[RPBE//r²SCAN+rVV10] OH-terminated amorphous SiO2 (4.1 OH nm⁻²), reaction (O)2GaMe* + H2O → (O)2Ga(OH)* + CH4 (co-reactant's ligand exchange; following O-H* + GaMe3 → O-GaMe2* + CH4 and then O-H* + O-GaMe2* → (O)2GaMe* + CH4; the grafted Ga is bonded to two O of the surface), 1.45 nm² surface cell (remark: r2SCAN+rVV10 missed its lab check on barriers; one patch of a glass that a learned potential made): E(TS) − E(adsorbed reactants) = 1.70 eV, E_TS relative to the separated reactants = 0.98 eV, E_a,rev (from adsorbed products) = 1.31 eV